First-principles data

crystal; space group; theory; remark; energy of mixing from LiIrBi2O6 and LiIrAs2O6 in the R3 structure [meV/atom]
rhombohedral LiIrBiAsO6; R3, No. 146; GGA-PBEsol; doubtful: the cell and its end members may not have kept one structure; -50.56